Relaxed structures from a DFT study of interstitial B at the Σ3 (111)[1-10] symmetric tilt grain boundary in fluorite NiSi2

They can include metastable forms and reference structures, such as a clean host or a free molecule. Learned potentials proposed many of the starting structures, and made any amorphous part.

A slab (70 Ni and 140 Si atoms), relaxed in r2SCAN with the first 14 atoms held:
210
Lattice="9.5214 -3.2983 0 7.6171 6.5966 0 0 0 43.03" pbc="T T F"
Si 1.901 0.006 20.323
Si 5.709 0.006 20.323
Si 9.518 0.006 20.323
Si 13.326 0.006 20.323
Si 7.613 3.304 20.323
Si 11.422 3.304 20.323
Si 15.231 3.304 20.323
Si 1.901 0.006 22.709
Si 5.709 0.006 22.709
Si 9.518 0.006 22.709
Si 13.326 0.006 22.709
Si 7.613 3.304 22.709
Si 11.422 3.304 22.709
Si 15.231 3.304 22.709
Si 1.92 0.016 6.489
Si 5.729 0.016 6.489
Si 9.537 0.016 6.489
Si 13.346 0.016 6.489
Si 7.633 3.315 6.489
Si 11.442 3.315 6.489
Si 15.25 3.315 6.489
Ni 9.536 -2.181 7.196
Ni 3.823 1.117 7.196
Ni 7.632 1.117 7.196
Ni 11.44 1.117 7.196
Ni 5.728 4.415 7.196
Ni 9.536 4.415 7.196
Ni 13.345 4.415 7.196
Si 3.824 -1.081 7.887
Si 7.632 -1.081 7.887
Si 11.441 -1.081 7.887
Si 5.728 2.217 7.887
Si 9.537 2.217 7.887
Si 13.345 2.217 7.887
Si 7.632 5.515 7.887
Si 9.534 -2.186 9.476
Si 3.821 1.113 9.476
Si 7.629 1.113 9.476
Si 11.438 1.113 9.476
Si 5.725 4.411 9.476
Si 9.534 4.411 9.476
Si 13.342 4.411 9.476
Ni 3.821 -1.086 10.258
Ni 7.629 -1.086 10.258
Ni 11.438 -1.086 10.258
Ni 5.725 2.212 10.258
Ni 9.534 2.212 10.258
Ni 13.342 2.212 10.258
Ni 7.629 5.51 10.258
Si 1.915 0.013 11.029
Si 5.724 0.013 11.029
Si 9.532 0.013 11.029
Si 13.341 0.013 11.029
Si 7.628 3.311 11.029
Si 11.437 3.311 11.029
Si 15.245 3.311 11.029
Si 3.814 -1.089 12.581
Si 7.623 -1.089 12.581
Si 11.431 -1.089 12.581
Si 5.718 2.209 12.581
Si 9.527 2.209 12.581
Si 13.335 2.209 12.581
Si 7.623 5.507 12.581
Ni 1.91 0.011 13.36
Ni 5.718 0.011 13.36
Ni 9.527 0.011 13.36
Ni 13.335 0.011 13.36
Ni 7.623 3.31 13.36
Ni 11.431 3.31 13.36
Ni 15.239 3.31 13.36
Si 9.526 -2.188 14.131
Si 3.813 1.111 14.131
Si 7.622 1.111 14.131
Si 11.43 1.111 14.131
Si 5.717 4.409 14.131
Si 9.526 4.409 14.131
Si 13.335 4.409 14.131
Si 1.903 0.008 15.704
Si 5.712 0.008 15.705
Si 9.52 0.008 15.705
Si 13.329 0.008 15.705
Si 7.616 3.306 15.705
Si 11.425 3.306 15.705
Si 15.233 3.306 15.704
Ni 9.52 -2.191 16.433
Ni 3.807 1.107 16.434
Ni 7.615 1.107 16.434
Ni 11.424 1.107 16.434
Ni 5.711 4.406 16.434
Ni 9.52 4.406 16.434
Ni 13.328 4.406 16.434
Si 3.807 -1.091 17.224
Si 7.616 -1.091 17.224
Si 11.424 -1.091 17.224
Si 5.711 2.208 17.224
Si 9.52 2.208 17.224
Si 13.328 2.207 17.224
Si 7.616 5.506 17.224
Si 9.518 -2.196 18.883
Si 3.806 1.102 18.883
Si 7.614 1.103 18.884
Si 11.423 1.102 18.883
Si 5.71 4.401 18.883
Si 9.518 4.401 18.883
Si 13.327 4.401 18.884
Ni 3.806 -1.096 19.449
Ni 7.614 -1.096 19.449
Ni 11.423 -1.096 19.449
Ni 5.71 2.202 19.45
Ni 9.519 2.203 19.449
Ni 13.327 2.202 19.449
Ni 7.614 5.501 19.45
Ni 3.807 -1.094 23.587
Ni 7.615 -1.095 23.588
Ni 11.422 -1.095 23.589
Ni 5.711 2.205 23.59
Ni 9.52 2.203 23.587
Ni 13.327 2.201 23.59
Ni 7.613 5.503 23.589
Si 9.518 4.402 24.15
Si 13.328 4.401 24.15
Si 9.519 -2.194 24.159
Si 3.807 1.105 24.152
Si 7.615 1.104 24.154
Si 11.423 1.103 24.156
Si 5.711 4.403 24.16
Si 3.807 -1.086 25.813
Si 7.618 -1.09 25.815
Si 11.422 -1.088 25.816
Si 5.713 2.214 25.816
Si 9.519 2.211 25.814
Si 13.328 2.206 25.817
Si 7.612 5.512 25.816
Ni 9.521 -2.187 26.619
Ni 3.809 1.114 26.605
Ni 7.616 1.109 26.606
Ni 11.421 1.109 26.613
Ni 5.712 4.411 26.621
Ni 9.516 4.412 26.599
Ni 13.329 4.404 26.6
Si 1.908 0.012 27.33
Si 5.711 0.007 27.324
Si 9.518 0.011 27.34
Si 13.327 0.012 27.334
Si 7.619 3.308 27.33
Si 11.42 3.312 27.324
Si 15.232 3.312 27.338
Si 9.524 -2.184 28.921
Si 3.815 1.117 28.91
Si 7.616 1.108 28.91
Si 11.42 1.115 28.917
Si 5.715 4.414 28.923
Si 9.517 4.417 28.903
Si 13.327 4.404 28.905
Ni 1.919 0.017 29.673
Ni 5.714 -0.001 29.66
Ni 9.516 0.016 29.69
Ni 13.328 0.019 29.681
Ni 7.623 3.305 29.674
Ni 11.413 3.32 29.662
Ni 15.232 3.318 29.688
Si 5.713 2.199 30.432
Si 7.628 5.512 30.438
Si 3.814 -1.089 30.469
Si 7.614 -1.082 30.477
Si 11.423 -1.087 30.461
Si 9.528 2.212 30.471
Si 13.316 2.224 30.451
Si 1.92 0.019 32.022
Si 5.712 -0.007 32.009
Si 9.518 0.01 32.039
Si 13.319 0.011 32.022
Si 7.627 3.303 32.013
Si 11.408 3.317 32.014
Si 15.235 3.32 32.03
Ni 5.708 2.18 32.72
Ni 7.64 5.513 32.725
Ni 3.818 -1.093 32.781
Ni 7.614 -1.085 32.797
Ni 11.418 -1.086 32.765
Ni 9.528 2.211 32.79
Ni 13.299 2.232 32.751
Si 5.717 4.408 33.43
Si 9.537 -2.205 33.602
Si 3.791 1.106 33.589
Si 7.616 1.121 33.594
Si 11.426 1.088 33.612
Si 9.522 4.43 33.606
Si 13.322 4.413 33.632
Si 5.727 2.194 35.106
Si 13.318 2.218 35.14
Si 3.807 -1.086 35.216
Si 7.613 -1.057 35.191
Si 11.426 -1.118 35.22
Si 9.552 2.194 35.186
Si 7.636 5.515 35.169
Ni 5.69 4.386 35.59
Ni 9.466 -2.187 35.842
Ni 3.857 1.141 35.825
Ni 9.506 4.364 35.847
Ni 7.628 1.148 35.869
Ni 11.449 1.115 35.878
Ni 13.38 4.388 35.904
Si 5.707 0.03 36.614
Si 9.526 -0.009 36.6
Si 11.423 3.317 36.619
Si 15.268 3.176 36.692
Si 3.892 3.337 36.697
Si 7.531 3.389 36.68
Si 5.722 4.391 38.006

A slab (70 Ni and 140 Si atoms), relaxed in r2SCAN with the first 14 atoms held:
210
Lattice="9.5214 -3.2983 0 7.6171 6.5966 0 0 0 43.03" pbc="T T F"
Si 1.901 0.006 20.323
Si 5.709 0.006 20.323
Si 9.518 0.006 20.323
Si 13.326 0.006 20.323
Si 7.613 3.304 20.323
Si 11.422 3.304 20.323
Si 15.231 3.304 20.323
Si 1.901 0.006 22.709
Si 5.709 0.006 22.709
Si 9.518 0.006 22.709
Si 13.326 0.006 22.709
Si 7.613 3.304 22.709
Si 11.422 3.304 22.709
Si 15.231 3.304 22.709
Si 1.921 0.018 6.49
Si 5.73 0.017 6.49
Si 9.538 0.017 6.49
Si 13.347 0.018 6.49
Si 7.634 3.316 6.49
Si 11.443 3.316 6.491
Si 15.251 3.316 6.491
Ni 9.537 -2.18 7.198
Ni 3.824 1.118 7.198
Ni 7.633 1.118 7.197
Ni 11.441 1.118 7.198
Ni 5.729 4.416 7.198
Ni 9.537 4.416 7.198
Ni 13.346 4.416 7.198
Si 3.825 -1.08 7.889
Si 7.633 -1.08 7.889
Si 11.442 -1.08 7.889
Si 5.729 2.218 7.889
Si 9.537 2.218 7.889
Si 13.346 2.218 7.889
Si 7.633 5.516 7.889
Si 9.535 -2.184 9.478
Si 3.822 1.114 9.478
Si 7.631 1.114 9.478
Si 11.439 1.114 9.478
Si 5.726 4.412 9.478
Si 9.535 4.412 9.478
Si 13.343 4.412 9.478
Ni 3.822 -1.085 10.26
Ni 7.63 -1.085 10.26
Ni 11.439 -1.085 10.26
Ni 5.726 2.213 10.26
Ni 9.534 2.213 10.26
Ni 13.343 2.213 10.26
Ni 7.63 5.511 10.26
Si 1.916 0.014 11.03
Si 5.725 0.014 11.03
Si 9.533 0.014 11.03
Si 13.342 0.014 11.03
Si 7.629 3.312 11.03
Si 11.438 3.312 11.03
Si 15.246 3.312 11.03
Si 3.815 -1.088 12.583
Si 7.623 -1.088 12.583
Si 11.432 -1.088 12.583
Si 5.719 2.21 12.583
Si 9.527 2.21 12.583
Si 13.336 2.21 12.583
Si 7.623 5.508 12.583
Ni 1.91 0.012 13.361
Ni 5.719 0.012 13.361
Ni 9.527 0.012 13.361
Ni 13.336 0.012 13.361
Ni 7.623 3.31 13.361
Ni 11.432 3.311 13.361
Ni 15.24 3.311 13.361
Si 9.527 -2.187 14.131
Si 3.814 1.112 14.131
Si 7.622 1.112 14.131
Si 11.431 1.112 14.131
Si 5.718 4.41 14.131
Si 9.527 4.41 14.131
Si 13.335 4.41 14.131
Si 1.903 0.009 15.706
Si 5.712 0.009 15.706
Si 9.521 0.009 15.706
Si 13.329 0.009 15.706
Si 7.616 3.307 15.706
Si 11.425 3.307 15.706
Si 15.233 3.307 15.706
Ni 9.52 -2.19 16.434
Ni 3.807 1.108 16.434
Ni 7.615 1.108 16.434
Ni 11.424 1.108 16.434
Ni 5.711 4.406 16.434
Ni 9.52 4.406 16.434
Ni 13.328 4.406 16.434
Si 3.807 -1.09 17.224
Si 7.616 -1.09 17.224
Si 11.424 -1.09 17.224
Si 5.711 2.208 17.224
Si 9.52 2.208 17.224
Si 13.329 2.208 17.224
Si 7.616 5.506 17.224
Si 9.518 -2.195 18.884
Si 3.806 1.103 18.884
Si 7.614 1.103 18.884
Si 11.423 1.103 18.884
Si 5.71 4.401 18.884
Si 9.518 4.401 18.884
Si 13.327 4.401 18.884
Ni 3.806 -1.095 19.449
Ni 7.614 -1.095 19.449
Ni 11.423 -1.095 19.449
Ni 5.71 2.203 19.449
Ni 9.519 2.203 19.449
Ni 13.327 2.203 19.449
Ni 7.614 5.501 19.449
Ni 3.805 -1.096 23.582
Ni 7.614 -1.096 23.583
Ni 11.422 -1.095 23.583
Ni 5.709 2.203 23.583
Ni 9.518 2.203 23.583
Ni 13.327 2.203 23.583
Ni 7.614 5.501 23.583
Si 9.518 -2.196 24.148
Si 3.805 1.103 24.148
Si 7.613 1.103 24.148
Si 11.422 1.103 24.148
Si 5.709 4.401 24.148
Si 9.518 4.401 24.148
Si 13.326 4.401 24.147
Si 3.805 -1.09 25.808
Si 7.613 -1.09 25.808
Si 11.422 -1.09 25.808
Si 5.709 2.208 25.808
Si 9.517 2.208 25.808
Si 13.326 2.208 25.808
Si 7.613 5.506 25.808
Ni 9.517 -2.19 26.598
Ni 3.804 1.108 26.598
Ni 7.613 1.108 26.598
Ni 11.421 1.108 26.598
Ni 5.708 4.406 26.598
Ni 9.517 4.406 26.598
Ni 13.325 4.406 26.598
Si 1.901 0.009 27.326
Si 5.709 0.009 27.326
Si 9.518 0.009 27.326
Si 13.326 0.008 27.326
Si 7.613 3.307 27.326
Si 11.422 3.307 27.326
Si 15.23 3.307 27.326
Si 9.523 -2.187 28.901
Si 3.81 1.112 28.901
Si 7.618 1.111 28.901
Si 11.427 1.112 28.901
Si 5.714 4.41 28.901
Si 9.523 4.41 28.901
Si 13.331 4.41 28.901
Ni 1.907 0.012 29.671
Ni 5.715 0.012 29.67
Ni 9.523 0.012 29.671
Ni 13.332 0.012 29.671
Ni 7.619 3.31 29.671
Ni 11.428 3.311 29.671
Ni 15.236 3.311 29.671
Si 3.811 -1.088 30.449
Si 7.619 -1.088 30.449
Si 11.428 -1.088 30.449
Si 5.715 2.21 30.449
Si 9.524 2.21 30.449
Si 13.332 2.21 30.449
Si 7.619 5.508 30.449
Si 1.912 0.014 32.002
Si 5.72 0.014 32.002
Si 9.529 0.014 32.002
Si 13.337 0.014 32.002
Si 7.624 3.312 32.002
Si 11.433 3.312 32.002
Si 15.241 3.312 32.002
Ni 3.817 -1.085 32.773
Ni 7.625 -1.085 32.772
Ni 11.434 -1.085 32.772
Ni 5.721 2.213 32.772
Ni 9.53 2.213 32.772
Ni 13.338 2.213 32.772
Ni 7.625 5.511 32.772
Si 9.53 -2.184 33.554
Si 3.817 1.114 33.554
Si 7.626 1.114 33.554
Si 11.434 1.114 33.554
Si 5.721 4.412 33.553
Si 9.53 4.412 33.554
Si 13.339 4.412 33.554
Si 3.82 -1.08 35.143
Si 7.628 -1.08 35.143
Si 11.436 -1.08 35.143
Si 5.724 2.218 35.143
Si 9.532 2.218 35.143
Si 13.34 2.218 35.143
Si 7.628 5.517 35.143
Ni 9.532 -2.18 35.834
Ni 3.819 1.118 35.834
Ni 7.628 1.118 35.834
Ni 11.436 1.118 35.834
Ni 5.723 4.416 35.833
Ni 9.532 4.416 35.834
Ni 13.341 4.417 35.834
Si 1.916 0.017 36.541
Si 5.724 0.018 36.542
Si 9.533 0.017 36.542
Si 13.342 0.018 36.541
Si 7.629 3.316 36.541
Si 11.437 3.316 36.542
Si 15.246 3.315 36.541

A slab (1 B, 70 Ni and 140 Si atoms), relaxed in r2SCAN with the first 14 atoms held:
211
Lattice="9.5214 -3.2983 0 7.6171 6.5966 0 0 0 43.03" pbc="T T F"
Si 1.901 0.006 20.323
Si 5.709 0.006 20.323
Si 9.518 0.006 20.323
Si 13.326 0.006 20.323
Si 7.613 3.304 20.323
Si 11.422 3.304 20.323
Si 15.231 3.304 20.323
Si 1.901 0.006 22.709
Si 5.709 0.006 22.709
Si 9.518 0.006 22.709
Si 13.326 0.006 22.709
Si 7.613 3.304 22.709
Si 11.422 3.304 22.709
Si 15.231 3.304 22.709
Si 13.335 1.319 5.473
Si 11.514 3.314 6.429
Si 15.165 3.323 6.439
Si 1.926 0.038 6.473
Si 9.542 0.048 6.47
Si 5.72 0.053 6.495
Si 7.604 3.35 6.473
B 3.812 3.119 6.77
Ni 9.515 -2.165 7.168
Ni 3.812 1.141 7.226
Ni 11.518 1.126 7.19
Ni 7.634 1.17 7.2
Ni 5.636 4.436 7.191
Ni 9.541 4.428 7.165
Ni 13.336 4.494 7.264
Si 11.465 -1.053 7.842
Si 7.595 5.524 7.84
Si 3.804 -1.042 7.916
Si 7.638 -1.026 7.9
Si 9.575 2.232 7.852
Si 5.678 2.258 7.856
Si 13.336 2.305 7.969
Si 9.52 -2.176 9.448
Si 9.538 4.419 9.446
Si 3.812 1.099 9.496
Si 7.628 1.133 9.471
Si 11.441 1.116 9.471
Si 5.712 4.415 9.473
Si 13.337 4.456 9.526
Ni 11.428 -1.08 10.241
Ni 9.544 2.225 10.243
Ni 7.624 5.514 10.229
Ni 3.805 -1.081 10.295
Ni 7.634 -1.064 10.279
Ni 5.711 2.221 10.254
Ni 13.339 2.229 10.286
Si 1.899 0.024 11.022
Si 5.719 0.03 11.032
Si 9.534 0.029 11.024
Si 13.331 0.02 11.027
Si 7.627 3.317 11.008
Si 11.428 3.321 11.04
Si 15.254 3.326 11.024
Si 3.805 -1.077 12.599
Si 7.626 -1.073 12.59
Si 11.424 -1.079 12.571
Si 5.716 2.222 12.578
Si 9.531 2.221 12.571
Si 13.332 2.221 12.597
Si 7.619 5.515 12.562
Ni 7.624 3.32 13.345
Ni 1.896 0.024 13.358
Ni 5.715 0.023 13.361
Ni 9.53 0.028 13.362
Ni 13.329 0.019 13.357
Ni 11.428 3.319 13.371
Ni 15.242 3.32 13.356
Si 9.521 -2.172 14.131
Si 3.806 1.119 14.126
Si 7.62 1.124 14.126
Si 11.429 1.121 14.136
Si 5.717 4.417 14.123
Si 9.521 4.421 14.128
Si 13.335 4.42 14.128
Si 1.898 0.017 15.704
Si 5.71 0.017 15.705
Si 9.521 0.018 15.706
Si 13.326 0.015 15.703
Si 7.615 3.315 15.696
Si 11.423 3.313 15.71
Si 15.234 3.314 15.703
Ni 9.516 -2.18 16.435
Ni 3.804 1.114 16.429
Ni 7.615 1.117 16.429
Ni 11.424 1.114 16.439
Ni 5.71 4.412 16.425
Ni 9.516 4.415 16.431
Ni 13.329 4.413 16.43
Si 3.807 -1.084 17.221
Si 7.613 -1.081 17.223
Si 11.423 -1.085 17.225
Si 5.709 2.214 17.221
Si 9.518 2.216 17.223
Si 13.33 2.214 17.223
Si 7.613 5.513 17.222
Si 9.518 -2.194 18.884
Si 3.805 1.104 18.881
Si 7.614 1.104 18.88
Si 11.423 1.104 18.885
Si 5.71 4.402 18.879
Si 9.517 4.402 18.883
Si 13.328 4.402 18.882
Ni 3.806 -1.095 19.447
Ni 7.614 -1.094 19.449
Ni 5.709 2.204 19.446
Ni 9.518 2.203 19.448
Ni 13.328 2.204 19.449
Ni 7.614 5.502 19.448
Ni 11.423 -1.095 19.451
Ni 3.805 -1.096 23.582
Ni 7.614 -1.095 23.583
Ni 11.422 -1.096 23.583
Ni 5.709 2.203 23.582
Ni 9.518 2.203 23.583
Ni 13.327 2.203 23.582
Ni 7.614 5.501 23.583
Si 9.518 -2.196 24.148
Si 3.805 1.103 24.148
Si 7.613 1.103 24.148
Si 11.422 1.103 24.148
Si 5.709 4.401 24.148
Si 9.518 4.401 24.148
Si 13.326 4.401 24.148
Si 3.805 -1.09 25.808
Si 7.613 -1.09 25.808
Si 11.421 -1.09 25.808
Si 5.709 2.208 25.808
Si 9.517 2.208 25.808
Si 13.326 2.208 25.808
Si 7.613 5.506 25.808
Ni 9.517 -2.191 26.598
Ni 3.804 1.108 26.598
Ni 7.612 1.108 26.598
Ni 11.421 1.108 26.598
Ni 5.708 4.406 26.598
Ni 9.517 4.406 26.598
Ni 13.325 4.406 26.598
Si 1.9 0.008 27.326
Si 5.709 0.008 27.326
Si 9.517 0.008 27.326
Si 13.326 0.008 27.326
Si 7.613 3.307 27.326
Si 11.422 3.307 27.326
Si 15.23 3.307 27.326
Si 9.522 -2.187 28.901
Si 3.809 1.111 28.901
Si 7.618 1.111 28.901
Si 11.426 1.111 28.901
Si 5.713 4.41 28.901
Si 9.522 4.41 28.901
Si 13.331 4.41 28.901
Ni 1.906 0.012 29.671
Ni 5.714 0.012 29.671
Ni 9.523 0.012 29.671
Ni 13.331 0.012 29.671
Ni 7.618 3.31 29.671
Ni 11.427 3.31 29.671
Ni 15.236 3.31 29.671
Si 3.81 -1.088 30.45
Si 7.618 -1.088 30.45
Si 11.427 -1.088 30.45
Si 5.714 2.21 30.45
Si 9.523 2.21 30.45
Si 13.331 2.21 30.45
Si 7.618 5.508 30.45
Si 1.91 0.014 32.002
Si 5.719 0.014 32.002
Si 9.528 0.014 32.002
Si 13.336 0.014 32.002
Si 7.623 3.312 32.002
Si 11.432 3.312 32.002
Si 15.24 3.312 32.002
Ni 3.816 -1.085 32.773
Ni 7.624 -1.085 32.773
Ni 11.433 -1.085 32.773
Ni 5.72 2.213 32.773
Ni 9.528 2.213 32.773
Ni 13.337 2.213 32.773
Ni 7.624 5.511 32.773
Si 9.529 -2.185 33.555
Si 3.816 1.114 33.555
Si 7.625 1.114 33.555
Si 11.433 1.114 33.555
Si 5.72 4.412 33.555
Si 9.529 4.412 33.555
Si 13.337 4.412 33.555
Si 3.818 -1.08 35.144
Si 7.627 -1.081 35.144
Si 11.435 -1.08 35.144
Si 5.723 2.218 35.144
Si 9.531 2.218 35.144
Si 13.34 2.218 35.144
Si 7.627 5.516 35.144
Ni 9.531 -2.181 35.835
Ni 3.818 1.118 35.835
Ni 7.626 1.118 35.835
Ni 11.435 1.118 35.835
Ni 5.722 4.416 35.835
Ni 9.531 4.416 35.835
Ni 13.339 4.416 35.835
Si 1.915 0.017 36.542
Si 5.723 0.017 36.542
Si 9.532 0.017 36.542
Si 13.341 0.017 36.542
Si 7.628 3.315 36.542
Si 11.436 3.315 36.542
Si 15.245 3.315 36.542

A slab (70 Ni and 140 Si atoms), relaxed in r2SCAN with the first 14 atoms held:
210
Lattice="9.5214 -3.2983 0 7.6171 6.5966 0 0 0 43.03" pbc="T T F"
Si 1.901 0.006 20.323
Si 5.709 0.006 20.323
Si 9.518 0.006 20.323
Si 13.326 0.006 20.323
Si 7.613 3.304 20.323
Si 11.422 3.304 20.323
Si 15.231 3.304 20.323
Si 1.901 0.006 22.709
Si 5.709 0.006 22.709
Si 9.518 0.006 22.709
Si 13.326 0.006 22.709
Si 7.613 3.304 22.709
Si 11.422 3.304 22.709
Si 15.231 3.304 22.709
Si 13.342 2.168 5.588
Si 11.361 3.352 6.447
Si 15.302 3.351 6.444
Si 1.931 0.044 6.469
Si 5.707 0.038 6.471
Si 9.567 0.039 6.453
Si 7.572 3.306 6.452
Ni 9.528 -2.163 7.16
Ni 7.643 1.107 7.197
Ni 11.439 1.186 7.218
Ni 9.494 4.423 7.158
Ni 13.333 4.363 7.162
Ni 5.719 4.469 7.217
Ni 3.817 1.038 7.267
Si 11.485 -1.044 7.816
Si 5.676 2.237 7.822
Si 3.817 -1.114 7.895
Si 7.616 -1.079 7.866
Si 9.517 2.22 7.88
Si 7.622 5.528 7.872
Si 13.343 2.194 8.043
Si 9.539 -2.173 9.424
Si 9.533 4.406 9.444
Si 3.814 1.123 9.482
Si 7.599 1.124 9.45
Si 11.435 1.093 9.467
Si 5.715 4.391 9.466
Si 13.333 4.395 9.456
Ni 7.614 -1.09 10.237
Ni 7.628 5.511 10.241
Ni 3.823 -1.103 10.267
Ni 11.418 -1.09 10.267
Ni 5.721 2.213 10.278
Ni 9.529 2.211 10.252
Ni 13.336 2.211 10.321
Si 1.915 0.012 11.012
Si 5.717 0.016 11.02
Si 9.512 0.008 11.013
Si 3.808 3.298 11.028
Si 7.626 3.31 11.02
Si 11.424 3.303 11.044
Si 15.253 3.314 11.022
Si 3.812 -1.1 12.581
Si 7.616 -1.094 12.563
Si 11.42 -1.093 12.576
Si 5.716 2.205 12.585
Si 9.522 2.207 12.574
Si 13.33 2.207 12.614
Si 7.622 5.506 12.566
Ni 1.908 0.005 13.352
Ni 5.715 0.004 13.356
Ni 9.514 0.01 13.352
Ni 13.327 0.002 13.361
Ni 7.621 3.311 13.357
Ni 11.422 3.301 13.375
Ni 15.242 3.308 13.356
Si 9.526 -2.189 14.122
Si 3.81 1.104 14.124
Si 7.614 1.111 14.124
Si 11.42 1.101 14.131
Si 5.714 4.405 14.125
Si 9.521 4.408 14.131
Si 13.332 4.404 14.128
Si 1.903 0.006 15.701
Si 5.712 0.005 15.703
Si 9.518 0.007 15.701
Si 13.327 0.005 15.706
Si 7.616 3.306 15.703
Si 11.422 3.304 15.713
Si 15.234 3.306 15.703
Ni 9.52 -2.192 16.426
Ni 3.806 1.104 16.427
Ni 7.614 1.107 16.428
Ni 11.421 1.103 16.432
Ni 5.709 4.405 16.426
Ni 9.518 4.406 16.435
Ni 13.329 4.403 16.43
Si 3.807 -1.092 17.221
Si 7.616 -1.091 17.219
Si 11.424 -1.093 17.221
Si 5.709 2.207 17.219
Si 9.518 2.206 17.222
Si 13.327 2.205 17.221
Si 7.612 5.506 17.221
Si 9.519 -2.195 18.881
Si 3.806 1.103 18.881
Si 7.614 1.103 18.882
Si 11.423 1.102 18.882
Si 5.71 4.402 18.879
Si 9.518 4.401 18.885
Si 13.328 4.401 18.881
Ni 3.807 -1.095 19.447
Ni 7.615 -1.095 19.445
Ni 11.423 -1.096 19.448
Ni 5.71 2.204 19.446
Ni 9.518 2.202 19.448
Ni 13.327 2.203 19.448
Ni 7.614 5.502 19.447
Ni 3.806 -1.096 23.583
Ni 7.614 -1.096 23.583
Ni 11.423 -1.096 23.583
Ni 5.71 2.203 23.583
Ni 9.518 2.203 23.583
Ni 13.327 2.203 23.582
Ni 7.614 5.501 23.583
Si 9.518 -2.196 24.148
Si 3.805 1.103 24.149
Si 7.614 1.103 24.148
Si 11.423 1.103 24.149
Si 5.71 4.401 24.149
Si 9.518 4.401 24.148
Si 13.327 4.401 24.149
Si 3.807 -1.09 25.809
Si 7.616 -1.09 25.808
Si 11.424 -1.09 25.809
Si 5.711 2.208 25.808
Si 9.52 2.208 25.809
Si 13.328 2.208 25.808
Si 7.616 5.506 25.808
Ni 9.52 -2.19 26.599
Ni 3.807 1.108 26.598
Ni 7.615 1.108 26.598
Ni 11.424 1.108 26.599
Ni 5.711 4.406 26.599
Ni 9.52 4.406 26.598
Ni 13.328 4.406 26.599
Si 1.903 0.008 27.327
Si 5.712 0.008 27.327
Si 9.52 0.008 27.327
Si 13.329 0.008 27.327
Si 7.616 3.307 27.327
Si 11.425 3.307 27.327
Si 15.233 3.307 27.327
Si 9.526 -2.187 28.901
Si 3.813 1.111 28.901
Si 7.622 1.111 28.901
Si 11.431 1.111 28.902
Si 5.718 4.41 28.901
Si 9.526 4.41 28.901
Si 13.335 4.41 28.902
Ni 1.91 0.012 29.672
Ni 5.719 0.012 29.672
Ni 9.527 0.012 29.672
Ni 13.336 0.012 29.672
Ni 7.623 3.31 29.672
Ni 11.431 3.31 29.672
Ni 15.24 3.31 29.672
Si 3.814 -1.088 30.451
Si 7.623 -1.088 30.45
Si 11.431 -1.088 30.45
Si 5.719 2.21 30.451
Si 9.527 2.21 30.451
Si 13.336 2.21 30.45
Si 7.623 5.508 30.45
Si 1.916 0.013 32.003
Si 5.724 0.014 32.003
Si 9.533 0.014 32.003
Si 13.341 0.014 32.003
Si 7.629 3.312 32.003
Si 11.437 3.312 32.003
Si 15.246 3.312 32.003
Ni 3.821 -1.085 32.774
Ni 7.63 -1.085 32.774
Ni 11.438 -1.086 32.773
Ni 5.726 2.213 32.774
Ni 9.534 2.213 32.774
Ni 13.343 2.213 32.773
Ni 7.63 5.511 32.774
Si 9.534 -2.185 33.555
Si 3.821 1.114 33.556
Si 7.63 1.114 33.556
Si 11.439 1.113 33.555
Si 5.726 4.412 33.555
Si 9.534 4.412 33.556
Si 13.343 4.412 33.556
Si 3.824 -1.081 35.145
Si 7.633 -1.081 35.145
Si 11.441 -1.081 35.144
Si 5.728 2.218 35.145
Si 9.537 2.218 35.145
Si 13.345 2.218 35.145
Si 7.633 5.516 35.145
Ni 9.537 -2.181 35.836
Ni 3.824 1.118 35.836
Ni 7.632 1.118 35.836
Ni 11.441 1.118 35.836
Ni 5.728 4.416 35.836
Ni 9.537 4.416 35.836
Ni 13.345 4.416 35.836
Si 1.921 0.017 36.543
Si 5.729 0.017 36.543
Si 9.538 0.017 36.543
Si 13.347 0.017 36.543
Si 7.634 3.315 36.543
Si 11.442 3.315 36.543
Si 15.251 3.315 36.543
